| Compound | System | Functional | Slab HOMO energy vs. vacuum after reaction (any gas-phase product removed) [eV] | Slab LUMO energy relative to vacuum after the reaction step (any gaseous product removed) [eV] | Change in slab dipole per cell along the outward normal from before to after the step, once any volatile product has left [e Å] |
|---|---|---|---|---|---|
| OH-terminated α-cristobalite SiO₂(101) with 4.9 OH nm⁻² as single silanols | reaction O-ZrCl3* + H → O-ZrCl2* + HCl (ligand's removal by a hydrogen atom; following O-H* + ZrCl4 → O-ZrCl3* + HCl; the grafted Zr is bonded to one O and one OH of the surface), slab area 1.63 nm² per cell | r²SCAN+rVV10 | -4.38 | -2.86 | 0.07 |